First-principles data

Crystal  Symmetry  Case  Theory  Remark  Result
Si(111) with one H bonded to every outermost Si atom  -  etch step (*Si)3Si• + HF(g) → (*Si)3SiF + H(g) (the dangling bond taking F from HF), 1.15 nm² slab cell  r2SCAN+rVV10  -  ZPE correction to the adsorption energy before reaction 0.03 eV; ΔE_ZPE for the reaction, from isolated reactants to isolated products -0.18 eV
monoclinic IGZO (InGaZnO4)  P2/m  complex of an Al-for-Ga substitution and interstitial O, Ga and Zn ordered in rows, charge -2, atom: O with 1 Ga at 1.87 Å, 3 Zn at 1.98 to 2.15 Å and 1 O at 2.42 Å, part of the defect  PBEsol ΔSCF on r2SCAN geometries  such values missed their lab check  O 1s XPS chemical shift vs. the mean of all oxygen sites in the defect-free crystal -1.98 eV
BCl* + H* → HCl* + B* on Mo(110)  -  -  harmonic transition-state theory on RPBE//rev-vdW-DF2  probably too high; only an estimate, as no saddle converged  log₁₀(k1/s⁻¹), forward step, per site with θ = 1 for each adsorbed reactant, T = 200 °C -5.9; log₁₀(k1/s⁻¹), forward step, per site with θ = 1 for each adsorbed reactant, T = 300 °C -2.3; log₁₀(k1/s⁻¹), forward step, per site with θ = 1 for each adsorbed reactant, T = 400 °C 0.3; base-10 logarithm of the per-site reverse rate constant in s⁻¹ at 300 °C and unit coverages 13.1
monocation [Sb(OH)2(H2O)2]⁺ in water solution  -  see-saw coordination, S = 0 state  ωB97M-V/SMD//B3LYP-D4 with no outer waters  -  HOMO energy -10.579 eV; LUMO level (possibly a diffuse orbital) 0.664 eV; solvation free energy (continuum model) -344.0 kJ/mol; dipole moment (origin at the center of mass) 2.97 D